formula; symmetry; case; method; remark; result
amorphous gallium zinc oxide with an atomic Ga:Zn ratio of 1:5; -; O atom (bonded to 4 Zn at 1.87 to 2.27 Å), sample 6, generated by quenching, no defect introduced; HSE06 on r2SCAN geometries; "such values missed their lab check; a learned potential made the glass"; quadrupole coupling C_Q of ¹⁷O -3.21 MHz
gaseous (SiMeCl2)2; -; name: 1,1,2,2-tetrachloro-1,2-dimethyldisilane; G0W0@ωB97X-D3(BJ)//ωB97X-D3(BJ); -; "binding energy of occupied level 7 (counted from the highest, with levels of like energy grouped) 13.9 eV; binding energy of occupied level 8 (counted from the highest, with levels of like energy grouped) 15.0 eV; binding energy of occupied level 9 (counted from the highest, with levels of like energy grouped) 15.2 eV; binding energy of occupied level 10 (counted from the highest, with levels of like energy grouped) 16.6 eV; binding energy of occupied level 11 (counted from the highest, with levels of like energy grouped) 18.0 eV"
aqueous conversion of [Ge(H2PO4)(H2O)3]⁺ (seesaw, singlet, ligand bound by 1 phosphoryl O, protonated at phosphoryl O ×2) to [Ge(H2PO4)(H2O)2]⁺ (trigonal pyramidal, singlet, ligand bound by 1 phosphoryl O, protonated at phosphoryl O ×2); -; "balanced by liquid water; ligand, in any protonation state: phosphate"; ωB97M-V/SMD//B3LYP-D4 with no outer waters; not checked against measurements; standard Gibbs energy change at 25 °C 8.6 kJ/mol
bare Ta(110); -; "F atom (in F4W; bonded to W, and to Ta of the surface; one of 3 alike) of reacted WF6 (split into F4W (on Ta) and 2 × F (on Ta)), coverage 0.81 per nm²"; PBEsol ΔSCF on r2SCAN+rVV10 geometries; "its lab check passed, but had no case like this; other products may be lower"; core-level F 1s binding energy (from the Fermi level, calibrated to one measured line) 685.38 eV
monolayer WSe2; -; etch step Cl2(g) → Cl (held as an anion, near the surface but with no covalent bond to it) + Cl (on 1 Se) (Cl2 breaking its Cl-Cl bond), simulation cell of 1.51 nm²; rev-vdW-DF2//r2SCAN+rVV10; not checked against measurements; "adsorption energy before reaction (negative if bound) -0.32 eV; reaction energy (from the separated reactants to the product) 0.48 eV"
reaction AlCl3* → AlCl2* + Cl* on Al-terminated θ-CuAl2(001) precovered with 2.2 hfac per nm²; -; 1.83 nm² cell, hfac: hexafluoroacetylacetonate; harmonic transition-state theory on optB88-vdW//rev-vdW-DF2; "the same calculation in rev-vdW-DF2 missed its lab check on clean surfaces' barriers; the layer rearranges into a lower form than its reference; the surface itself rearranges; counts from the reactant's rearranged layer; the search may have missed a lower arrangement of the layer; may be too fast, as any rise to the separated fragments isn't counted"; "log10 of the forward rate constant in s⁻¹ (200 °C) 9.8; log10 of the forward rate constant in s⁻¹ (300 °C) 10.3; log10 of the forward rate constant in s⁻¹ (400 °C) 10.7"
the reaction Al(CH3)* → Al* + CH3* on Al/Ni-terminated NiAl(110) precovered with 5.3 Al(CH3) per nm²; -; 0.94 nm² cell; optB88-vdW//rev-vdW-DF2; the same calculation in rev-vdW-DF2 missed its lab check on clean surfaces' barriers; "activation barrier from the adsorbed reactant 1.71 eV; reverse activation barrier from the separately adsorbed products 0.42 eV; energy of the transition state less that on the clean surface, both relative to the gas 0.17 eV"
cobalt (Co); Fm-3m; Al impurity on the (111) surface, unreconstructed vicinal (332) surface, close-packed B-type steps (triangular microfacet), terrace width 11.3 Å, Al adatom in an fcc hollow site on the terrace, one per 7.3 Å of step length; GGA-PBEsol; -; "height above the unrelaxed terrace 1.82 Å; shortest Al-Co distance 2.36 Å"
vacuum-separated ZrO2 (001) slab containing 6 cation layers and constructed from the monoclinic structure (space group P21/c); -; (2×1) surface supercell, unpassivated, 1 Sr_Zr + 1 V_O per 54 Å², dopants in the top cation layer; r2SCAN+rVV10; not checked against measurements; "solution energy (taking up rock-salt SrO and giving off monoclinic ZrO2) -1.091 eV per Sr; change on doping in the vacuum-level step (face near the dopants minus far face) -1.78 eV"
TS3 (aq.) of Si-Ge bond hydrolysis in cluster Si(GeH3)3-GeH3 modelling SiGe, water attack assisted by NH3; -; "3 further explicit waters, etchant at 1 mol/L, associative path; at this point: H transfer"; ωB97M-V/SMD//B3LYP-D4; -; "intrinsic atomic orbital charge on the central Si 0.63 e; intrinsic atomic orbital charge on the leaving Ge -0.12 e"
amorphous phase of In-Ga-Zn-O with 2:1:3 cation stoichiometry; -; "O atom (bonded to 1 In, 1 Ga and 2 Zn; 2.81 Å from the defect) at an O vacancy (charge +2; the missing O was bonded to 2 In and 1 Zn; nearest metals In at 2.3 Å, In at 2.5 Å, Zn at 2.8 Å, Ga at 2.9 Å and Ga at 3.0 Å)"; HSE06 on r2SCAN geometries; "such values missed their lab check; a learned potential made the glass"; quadrupole coupling C_Q of ¹⁷O -2.88 MHz
polar Pca2₁ Hf0.5Zr0.5O2 containing Be on 3.12% of cation sites together with compensating O-site vacancies on 1.56% of O sites; -; polar-phase (111) in-plane lattice, ε∥ = +2%, this phase in its lowest-energy epitaxial orientation, single quasirandom Zr16Hf15BeO63 supercell; GGA-PBEsol; not checked against measurements; energy relative to the polar Pca21 film 0.0 meV per formula unit